{"formula": "TiBr4 adsorbate on the silicon-terminated (111) face of TiSi2 in the C54 structure", "xc": "optB88-vdW//rev-vdW-DF2", "remark": "the same calculation in rev-vdW-DF2 missed its lab check on binding energies; some starts fell apart, so it may be short-lived", "adsorption Gibbs free energy ΔG_ads(T, p) at T = 200 °C and p = 10 Pa, harmonic approximation [eV]": 0.33, "adsorption Gibbs free energy ΔG_ads(T, p) at T = 300 °C and p = 10 Pa, harmonic approximation [eV]": 0.59, "adsorption Gibbs free energy ΔG_ads(T, p) at T = 400 °C and p = 10 Pa, harmonic approximation [eV]": 0.85}
{"formula": "surface-bound Al(2,4-pentanedionate)Cl2 on IrAl (110), Al/Ir-terminated", "case": "acac: acetylacetonate", "xc": "r2SCAN+rVV10//rev-vdW-DF2", "remark": "the same calculation in rev-vdW-DF2 missed its lab check on binding energies; some starts fell apart, so it may be short-lived", "adsorption Gibbs free energy ΔG_ads(T, p) at T = 200 °C and p = 10 Pa, harmonic approximation [eV]": -0.52, "adsorption Gibbs free energy ΔG_ads(T, p) at T = 300 °C and p = 10 Pa, harmonic approximation [eV]": -0.18, "adsorption Gibbs free energy ΔG_ads(T, p) at T = 400 °C and p = 10 Pa, harmonic approximation [eV]": 0.16}
{"formula": "atomic Br adsorbed on Hf/N-terminated HfN(100)", "xc": "optB88-vdW//rev-vdW-DF2", "remark": "the same calculation in rev-vdW-DF2 missed its lab check on binding energies; the program warned about an electronic state", "adsorption Gibbs free energy ΔG_ads(T, p) at T = 200 °C and p = 10 Pa, harmonic approximation [eV]": -3.38, "adsorption Gibbs free energy ΔG_ads(T, p) at T = 300 °C and p = 10 Pa, harmonic approximation [eV]": -3.18, "adsorption Gibbs free energy ΔG_ads(T, p) at T = 400 °C and p = 10 Pa, harmonic approximation [eV]": -2.98}
{"formula": "O2 adsorbed on δ-Ni2Si(100) (b < a < c setting) with Ni termination", "xc": "r2SCAN+rVV10//rev-vdW-DF2", "remark": "the same calculation in rev-vdW-DF2 missed its lab check on binding energies; some starts fell apart, so it may be short-lived", "adsorption Gibbs free energy ΔG_ads(T, p) at T = 200 °C and p = 10 Pa, harmonic approximation [eV]": -0.58, "adsorption Gibbs free energy ΔG_ads(T, p) at T = 300 °C and p = 10 Pa, harmonic approximation [eV]": -0.34, "adsorption Gibbs free energy ΔG_ads(T, p) at T = 400 °C and p = 10 Pa, harmonic approximation [eV]": -0.10}
{"formula": "HCHO/CoSi(100) with mixed Co/Si termination", "xc": "optB88-vdW//rev-vdW-DF2", "remark": "the same calculation in rev-vdW-DF2 missed its lab check on binding energies", "adsorption Gibbs free energy ΔG_ads(T, p) at T = 200 °C and p = 10 Pa, harmonic approximation [eV]": -0.17, "adsorption Gibbs free energy ΔG_ads(T, p) at T = 300 °C and p = 10 Pa, harmonic approximation [eV]": 0.09, "adsorption Gibbs free energy ΔG_ads(T, p) at T = 400 °C and p = 10 Pa, harmonic approximation [eV]": 0.34}
{"formula": "HCN adsorbed on Ru(10-11)", "xc": "RPBE//rev-vdW-DF2", "remark": "the same calculation in rev-vdW-DF2 missed its lab check on binding energies", "adsorption Gibbs free energy ΔG_ads(T, p) at T = 200 °C and p = 10 Pa, harmonic approximation [eV]": -0.37, "adsorption Gibbs free energy ΔG_ads(T, p) at T = 300 °C and p = 10 Pa, harmonic approximation [eV]": -0.11, "adsorption Gibbs free energy ΔG_ads(T, p) at T = 400 °C and p = 10 Pa, harmonic approximation [eV]": 0.14}
{"formula": "Rh(hfac)(CO)2 adsorbed on Rh(211)", "case": "hfac: hexafluoroacetylacetonate", "xc": "RPBE//rev-vdW-DF2", "remark": "the same calculation in rev-vdW-DF2 missed its lab check on binding energies", "adsorption Gibbs free energy ΔG_ads(T, p) at T = 200 °C and p = 10 Pa, harmonic approximation [eV]": -0.02, "adsorption Gibbs free energy ΔG_ads(T, p) at T = 300 °C and p = 10 Pa, harmonic approximation [eV]": 0.27, "adsorption Gibbs free energy ΔG_ads(T, p) at T = 400 °C and p = 10 Pa, harmonic approximation [eV]": 0.55}
{"formula": "Al(Me-amd)(C2H5)2 on the Al/Rh-terminated RhAl(110) surface", "case": "Me-amd: N,N'-dimethylacetamidinate", "xc": "optB88-vdW//rev-vdW-DF2", "remark": "the same calculation in rev-vdW-DF2 missed its lab check on binding energies", "adsorption Gibbs free energy ΔG_ads(T, p) at T = 200 °C and p = 10 Pa, harmonic approximation [eV]": -0.16, "adsorption Gibbs free energy ΔG_ads(T, p) at T = 300 °C and p = 10 Pa, harmonic approximation [eV]": 0.19, "adsorption Gibbs free energy ΔG_ads(T, p) at T = 400 °C and p = 10 Pa, harmonic approximation [eV]": 0.54}
{"formula": "AlHI2 adsorbed on Al-terminated RuAl(100)", "xc": "rev-vdW-DF2", "remark": "this method missed its lab check on binding energies", "adsorption Gibbs free energy ΔG_ads(T, p) at T = 200 °C and p = 10 Pa, harmonic approximation [eV]": -1.39, "adsorption Gibbs free energy ΔG_ads(T, p) at T = 300 °C and p = 10 Pa, harmonic approximation [eV]": -1.11, "adsorption Gibbs free energy ΔG_ads(T, p) at T = 400 °C and p = 10 Pa, harmonic approximation [eV]": -0.83}
{"formula": "cyclo[CH(SiH3)CHCHCHCH] adsorbed on Si-terminated TaSi2(10-12)", "xc": "r2SCAN+rVV10//rev-vdW-DF2", "remark": "the same calculation in rev-vdW-DF2 missed its lab check on binding energies; an adsorbed state has a lower form, perhaps behind a barrier; some starts fell apart, so it may be short-lived", "adsorption Gibbs free energy ΔG_ads(T, p) at T = 200 °C and p = 10 Pa, harmonic approximation [eV]": 0.09, "adsorption Gibbs free energy ΔG_ads(T, p) at T = 300 °C and p = 10 Pa, harmonic approximation [eV]": 0.39, "adsorption Gibbs free energy ΔG_ads(T, p) at T = 400 °C and p = 10 Pa, harmonic approximation [eV]": 0.68}
{"formula": "CH3NH2* on Si-terminated t-WSi2(112)", "xc": "RPBE//rev-vdW-DF2", "remark": "the same calculation in rev-vdW-DF2 missed its lab check on binding energies", "adsorption Gibbs free energy ΔG_ads(T, p) at T = 200 °C and p = 10 Pa, harmonic approximation [eV]": 0.52, "adsorption Gibbs free energy ΔG_ads(T, p) at T = 300 °C and p = 10 Pa, harmonic approximation [eV]": 0.77, "adsorption Gibbs free energy ΔG_ads(T, p) at T = 400 °C and p = 10 Pa, harmonic approximation [eV]": 1.01}
{"formula": "adsorbed BH2OH on Mo(110)", "xc": "r2SCAN+rVV10//rev-vdW-DF2", "remark": "the same calculation in rev-vdW-DF2 missed its lab check on binding energies", "adsorption Gibbs free energy ΔG_ads(T, p) at T = 200 °C and p = 10 Pa, harmonic approximation [eV]": -1.13, "adsorption Gibbs free energy ΔG_ads(T, p) at T = 300 °C and p = 10 Pa, harmonic approximation [eV]": -0.86, "adsorption Gibbs free energy ΔG_ads(T, p) at T = 400 °C and p = 10 Pa, harmonic approximation [eV]": -0.60}
{"formula": "atomic I adsorbed on N-terminated ε-TaN(10-11)", "xc": "optB88-vdW//rev-vdW-DF2", "remark": "the same calculation in rev-vdW-DF2 missed its lab check on binding energies", "adsorption Gibbs free energy ΔG_ads(T, p) at T = 200 °C and p = 10 Pa, harmonic approximation [eV]": -2.83, "adsorption Gibbs free energy ΔG_ads(T, p) at T = 300 °C and p = 10 Pa, harmonic approximation [eV]": -2.62, "adsorption Gibbs free energy ΔG_ads(T, p) at T = 400 °C and p = 10 Pa, harmonic approximation [eV]": -2.42}
{"formula": "adsorbed CH3CHCO on Co(0001)", "xc": "rev-vdW-DF2", "remark": "this method missed its lab check on binding energies", "adsorption Gibbs free energy ΔG_ads(T, p) at T = 200 °C and p = 10 Pa, harmonic approximation [eV]": -0.28, "adsorption Gibbs free energy ΔG_ads(T, p) at T = 300 °C and p = 10 Pa, harmonic approximation [eV]": 0.00, "adsorption Gibbs free energy ΔG_ads(T, p) at T = 400 °C and p = 10 Pa, harmonic approximation [eV]": 0.27}
{"formula": "CH3NH2 adsorbed on Al/Sc-terminated Al3Sc(111)", "xc": "optB88-vdW//rev-vdW-DF2", "remark": "the same calculation in rev-vdW-DF2 missed its lab check on binding energies", "adsorption Gibbs free energy ΔG_ads(T, p) at T = 200 °C and p = 10 Pa, harmonic approximation [eV]": 0.02, "adsorption Gibbs free energy ΔG_ads(T, p) at T = 300 °C and p = 10 Pa, harmonic approximation [eV]": 0.26, "adsorption Gibbs free energy ΔG_ads(T, p) at T = 400 °C and p = 10 Pa, harmonic approximation [eV]": 0.49}
{"formula": "adsorbed cyclo-CH2CH2CH2CH2CH2CH2 on hexagonal MoSi2(10-11) with Si termination", "xc": "r2SCAN+rVV10//rev-vdW-DF2", "remark": "the same calculation in rev-vdW-DF2 missed its lab check on binding energies", "adsorption Gibbs free energy ΔG_ads(T, p) at T = 200 °C and p = 10 Pa, harmonic approximation [eV]": 0.63, "adsorption Gibbs free energy ΔG_ads(T, p) at T = 300 °C and p = 10 Pa, harmonic approximation [eV]": 0.85, "adsorption Gibbs free energy ΔG_ads(T, p) at T = 400 °C and p = 10 Pa, harmonic approximation [eV]": 1.06}